First-principles data

We ran r²SCAN on Y-substituted Pbca Hf0.5Zr0.5O2 (antipolar orthorhombic), Y/(all cations) = 12.5%, compensating O vacancy site fraction = 3.12% (clamped to the polar phase's (111) plane at -2% biaxial strain, in its own lowest orientation, one quasi-random Hf14Zr14Y4O62 cell) (remark: not checked against measurements) and found that its total energy relative to the ferroelectric orthorhombic (Pca2_1) film is 7.0 meV per formula unit.
We ran r²SCAN on monoclinic (P21/c) Hf0.5Zr0.5O2 with Er on 6.25% of the cation sites and compensating vacancies on 1.56% of the O sites (clamped to the polar phase's (111) plane at +2% biaxial strain, in its own lowest orientation, one quasi-random Hf15Zr15Er2O63 cell) (remark: not checked against measurements) and found that its total energy relative to the ferroelectric orthorhombic (Pca2_1) film is -5.7 meV per formula unit.
We ran r2SCAN+rVV10 on o-ZrO2 (Pca2₁, polar) with 1.56% of O sites vacant and uncompensated (clamped to the polar phase's (111) plane at +2% biaxial strain, in its own lowest orientation, Zr32O63 cell) (remark: not checked against measurements) and found that its total energy relative to the ferroelectric orthorhombic (Pca2_1) film is 0.0 meV per formula unit.
When tetragonal (P42/nmc) ZrO2 with Nd on 6.25% of the cation sites and compensating vacancies on 1.56% of the O sites (clamped to the polar phase's (001) plane at -2% biaxial strain, in its own lowest orientation, one quasi-random Zr30Nd2O63 cell) is calculated with HSE06 on r2SCAN+rVV10 geometries (remark: the same calculation in r2SCAN+rVV10 missed its lab check), the total energy relative to the ferroelectric orthorhombic (Pca2_1) film is -4.3 meV per formula unit.
When the orthorhombic antipolar polymorph of ZrO2 with Pbca symmetry (clamped to the polar phase's (011) plane at -1% biaxial strain, in its own lowest orientation) is calculated with r²SCAN (remark: not checked against measurements), the total energy relative to the ferroelectric orthorhombic (Pca2_1) film is -13.1 meV per formula unit.
We ran r²SCAN on charge-compensated Ca-doped tetragonal HfO2 (P42/nmc) with Ca on 6.25% of cation sites and vacancies on 3.12% of O sites (clamped to the polar phase's (001) plane at 0% biaxial strain, in its own lowest orientation, one quasi-random Hf30Ca2O62 cell) (remark: the same calculation in r2SCAN+rVV10 missed its lab check; the tetragonal cell is distorted, and is tetragonal only on average) and found that its total energy relative to the ferroelectric orthorhombic (Pca2_1) film is 4.7 meV per formula unit.
When monoclinic HfO2, space group P21/c, anion-doped with nitrogen (3.12% of anion sites) and containing 1.56% compensating oxygen vacancies (clamped to the polar phase's (111) plane at 0% biaxial strain, in its own lowest orientation, Hf32O61N2 cell) is calculated with PBEsol (remark: not checked against measurements; the monoclinic phase is strongly distorted), the total energy relative to the ferroelectric orthorhombic (Pca2_1) film is 32.2 meV per formula unit.
We ran HSE06 on r2SCAN+rVV10 geometries on Hf0.5Zr0.5O2 with the monoclinic P21/c crystal structure (clamped to the polar phase's (011) plane at +3% biaxial strain, in its own lowest orientation, one quasi-random Hf16Zr16O64 cell) (remark: not checked against measurements) and found that its total energy relative to the ferroelectric orthorhombic (Pca2_1) film is -5.9 meV per formula unit.
We ran r²SCAN on monoclinic (P21/c) Hf0.5Zr0.5O2 with Zn on 3.12% of the cation sites and compensating vacancies on 1.56% of the O sites (clamped to the polar phase's (111) plane at 0% biaxial strain, in its own lowest orientation, one quasi-random Zr16Hf15ZnO63 cell) (remark: not checked against measurements; the monoclinic phase is strongly distorted) and found that its total energy relative to the ferroelectric orthorhombic (Pca2_1) film is 27.0 meV per formula unit.
When Pca2₁ HfO2 with 12.5% Ti on the cation sites (clamped to the polar phase's (001) plane at +2% biaxial strain, in its own lowest orientation, one quasi-random Hf28Ti4O64 cell) is calculated with HSE06 on r2SCAN+rVV10 geometries (remark: not checked against measurements), the total energy relative to the ferroelectric orthorhombic (Pca2_1) film is -10.3 meV per formula unit.
When polar orthorhombic (Pca21) Hf0.5Zr0.5O2 with Sc on 12.5% of the cation sites and compensating vacancies on 3.12% of the O sites (clamped to the polar phase's (001) plane at +2% biaxial strain, in its own lowest orientation, one quasi-random Hf14Zr14Sc4O62 cell) is calculated with r²SCAN (remark: not checked against measurements), the total energy relative to the ferroelectric orthorhombic (Pca2_1) film is -14.1 meV per formula unit.
We ran r²SCAN on tetragonal (P42/nmc) HfO2 with Sc on 12.5% of the cation sites and compensating vacancies on 3.12% of the O sites (clamped to the polar phase's (111) plane at -2% biaxial strain, in its own lowest orientation, one quasi-random Hf28Sc4O62 cell) (remark: the same calculation in r2SCAN+rVV10 missed its lab check; the tetragonal cell is distorted, and is tetragonal only on average) and found that its total energy relative to the ferroelectric orthorhombic (Pca2_1) film is -3.0 meV per formula unit.
We ran r2SCAN+rVV10 on vacancy-containing Hf0.5Zr0.5O2, antipolar o-phase (Pbca), 3.12% of O lattice sites unoccupied without compensation (clamped to the polar phase's (111) plane at +2% biaxial strain, in its own lowest orientation, one quasi-random Hf16Zr16O62 cell) (remark: not checked against measurements) and found that its total energy relative to the ferroelectric orthorhombic (Pca2_1) film is -9.8 meV per formula unit.
When antipolar orthorhombic (Pbca) Hf0.5Zr0.5O2 with Al on 6.25% of the cation sites and compensating vacancies on 1.56% of the O sites (clamped to the polar phase's (001) plane at +1% biaxial strain, in its own lowest orientation, one quasi-random Hf15Zr15Al2O63 cell) is calculated with HSE06 on r2SCAN+rVV10 geometries (remark: not checked against measurements), the total energy relative to the ferroelectric orthorhombic (Pca2_1) film is 10.4 meV per formula unit.
When O-deficient, Er-doped monoclinic HfO2 (P21/c), 6.25% of cation sites holding Er and 1.56% of O sites empty for charge neutrality (clamped to the polar phase's (111) plane at -2% biaxial strain, in its own lowest orientation, one quasi-random Hf30Er2O63 cell) is calculated with r2SCAN+rVV10 (remark: not checked against measurements; the monoclinic phase is strongly distorted), the total energy relative to the ferroelectric orthorhombic (Pca2_1) film is 5.6 meV per formula unit.
When charge-compensated Sr-doped tetragonal ZrO2 (P42/nmc) with Sr on 6.25% of cation sites and vacancies on 3.12% of O sites (clamped to the polar phase's (001) plane at 0% biaxial strain, in its own lowest orientation, one quasi-random Zr30Sr2O62 cell) is calculated with HSE06 on r2SCAN+rVV10 geometries (remark: the same calculation in r2SCAN+rVV10 missed its lab check; the tetragonal cell is distorted, and is tetragonal only on average), the total energy relative to the ferroelectric orthorhombic (Pca2_1) film is -0.8 meV per formula unit.
We ran PBEsol on Sr-substituted Pbca HfO2 (antipolar orthorhombic), Sr/(all cations) = 6.25%, compensating O vacancy site fraction = 3.12% (clamped to the polar phase's (001) plane at 0% biaxial strain, in its own lowest orientation, one quasi-random Hf30Sr2O62 cell) (remark: not checked against measurements) and found that its total energy relative to the ferroelectric orthorhombic (Pca2_1) film is -26.5 meV per formula unit.
We ran r²SCAN on polar orthorhombic (Pca21) Hf0.5Zr0.5O2 with Ba on 3.12% of the cation sites and compensating vacancies on 1.56% of the O sites (clamped to the polar phase's (111) plane at -3% biaxial strain, in its own lowest orientation, one quasi-random Zr16Hf15BaO63 cell) (remark: not checked against measurements) and found that its total energy relative to the ferroelectric orthorhombic (Pca2_1) film is 0.0 meV per formula unit.
When Hf0.5Zr0.5O2 in the tetragonal P42/nmc phase with 12.5% cerium substitution on the cation sublattice (clamped to the polar phase's (111) plane at 0% biaxial strain, in its own lowest orientation, one quasi-random Hf14Zr14Ce4O64 cell) is calculated with HSE06 on r2SCAN+rVV10 geometries (remark: the same calculation in r2SCAN+rVV10 missed its lab check; the tetragonal cell is distorted, and is tetragonal only on average), the total energy relative to the ferroelectric orthorhombic (Pca2_1) film is 34.0 meV per formula unit.
When La-substituted Pbca HfO2 (antipolar orthorhombic), La/(all cations) = 6.25%, compensating O vacancy site fraction = 1.56% (clamped to the polar phase's (001) plane at +2% biaxial strain, in its own lowest orientation, one quasi-random Hf30La2O63 cell) is calculated with PBEsol (remark: not checked against measurements), the total energy relative to the ferroelectric orthorhombic (Pca2_1) film is -17.8 meV per formula unit.
We ran HSE06 on r2SCAN+rVV10 geometries on charge-compensated Gd-doped tetragonal ZrO2 (P42/nmc) with Gd on 12.5% of cation sites and vacancies on 3.12% of O sites (clamped to the polar phase's (111) plane at +2% biaxial strain, in its own lowest orientation, one quasi-random Zr28Gd4O62 cell) (remark: the same calculation in r2SCAN+rVV10 missed its lab check; the polar phase is strongly distorted; a more distorted form of the stress-free polar phase is lower; the tetragonal cell is distorted, and is tetragonal only on average) and found that its total energy relative to the ferroelectric orthorhombic (Pca2_1) film is -39.9 meV per formula unit.
When monoclinic (P21/c) ZrO2 with Lu on 6.25% of the cation sites and compensating vacancies on 1.56% of the O sites (clamped to the polar phase's (001) plane at +2% biaxial strain, in its own lowest orientation, one quasi-random Zr30Lu2O63 cell) is calculated with LDA (remark: not checked against measurements), the total energy relative to the ferroelectric orthorhombic (Pca2_1) film is -66.0 meV per formula unit.
When Gd-substituted Pbca Hf0.5Zr0.5O2 (antipolar orthorhombic), Gd/(all cations) = 12.5%, compensating O vacancy site fraction = 3.12% (clamped to the polar phase's (111) plane at 0% biaxial strain, in its own lowest orientation, one quasi-random Hf14Zr14Gd4O62 cell) is calculated with PBEsol (remark: not checked against measurements), the total energy relative to the ferroelectric orthorhombic (Pca2_1) film is -0.8 meV per formula unit.
We ran HSE06 on r2SCAN+rVV10 geometries on polar orthorhombic (Pca21) ZrO2 with Er on 6.25% of the cation sites and compensating vacancies on 1.56% of the O sites (clamped to the polar phase's (111) plane at 0% biaxial strain, in its own lowest orientation, one quasi-random Zr30Er2O63 cell) (remark: not checked against measurements) and found that its total energy relative to the ferroelectric orthorhombic (Pca2_1) film is 0.0 meV per formula unit.
We ran LDA on charge-compensated Be-doped tetragonal Hf0.5Zr0.5O2 (P42/nmc) with Be on 3.12% of cation sites and vacancies on 1.56% of O sites (clamped to the polar phase's (111) plane at -2% biaxial strain, in its own lowest orientation, one quasi-random Zr16Hf15BeO63 cell) (remark: the same calculation in r2SCAN+rVV10 missed its lab check; the tetragonal cell is distorted, and is tetragonal only on average) and found that its total energy relative to the ferroelectric orthorhombic (Pca2_1) film is -10.7 meV per formula unit.
When charge-compensated Be-doped tetragonal HfO2 (P42/nmc) with Be on 3.12% of cation sites and vacancies on 1.56% of O sites (clamped to the polar phase's (001) plane at 0% biaxial strain, in its own lowest orientation, one quasi-random Hf31BeO63 cell) is calculated with r²SCAN (remark: the same calculation in r2SCAN+rVV10 missed its lab check; the tetragonal cell is distorted, and is tetragonal only on average), the total energy relative to the ferroelectric orthorhombic (Pca2_1) film is 35.7 meV per formula unit.
When charge-compensated Ca-doped tetragonal ZrO2 (P42/nmc) with Ca on 6.25% of cation sites and vacancies on 3.12% of O sites (clamped to the polar phase's (001) plane at 0% biaxial strain, in its own lowest orientation, one quasi-random Zr30Ca2O62 cell) is calculated with r²SCAN (remark: the same calculation in r2SCAN+rVV10 missed its lab check; the polar phase is strongly distorted; the tetragonal cell is distorted, and is tetragonal only on average), the total energy relative to the ferroelectric orthorhombic (Pca2_1) film is -4.0 meV per formula unit.
When tetragonal HfO2 in P42/nmc with non-compensating O vacancies at 1.56% of the O sites (clamped to the polar phase's (001) plane at 0% biaxial strain, in its own lowest orientation, Hf32O63 cell) is calculated with HSE06 on r2SCAN+rVV10 geometries (remark: the same calculation in r2SCAN+rVV10 missed its lab check), the total energy relative to the ferroelectric orthorhombic (Pca2_1) film is 77.6 meV per formula unit.
When Gd-substituted Pbca HfO2 (antipolar orthorhombic), Gd/(all cations) = 12.5%, compensating O vacancy site fraction = 3.12% (clamped to the polar phase's (001) plane at +2% biaxial strain, in its own lowest orientation, one quasi-random Hf28Gd4O62 cell) is calculated with PBEsol (remark: not checked against measurements), the total energy relative to the ferroelectric orthorhombic (Pca2_1) film is -15.9 meV per formula unit.
We ran LDA on Y-substituted Pbca HfO2 (antipolar orthorhombic), Y/(all cations) = 12.5%, compensating O vacancy site fraction = 3.12% (clamped to the polar phase's (001) plane at 0% biaxial strain, in its own lowest orientation, one quasi-random Hf28Y4O62 cell) (remark: not checked against measurements) and found that its total energy relative to the ferroelectric orthorhombic (Pca2_1) film is -2.3 meV per formula unit.
When polar orthorhombic (Pca21) HfO2 with Y on 6.25% of the cation sites and compensating vacancies on 1.56% of the O sites (clamped to the polar phase's (001) plane at +1% biaxial strain, in its own lowest orientation, one quasi-random Hf30Y2O63 cell) is calculated with HSE06 on r2SCAN+rVV10 geometries (remark: not checked against measurements), the total energy relative to the ferroelectric orthorhombic (Pca2_1) film is -2.9 meV per formula unit.
We ran r2SCAN+rVV10 on polar orthorhombic (Pca21) HfO2 with Al on 12.5% of the cation sites and compensating vacancies on 3.12% of the O sites (clamped to the polar phase's (111) plane at -2% biaxial strain, in its own lowest orientation, one quasi-random Hf28Al4O62 cell) (remark: not checked against measurements; a more distorted form of the stress-free polar phase is lower) and found that its total energy relative to the ferroelectric orthorhombic (Pca2_1) film is 0.0 meV per formula unit.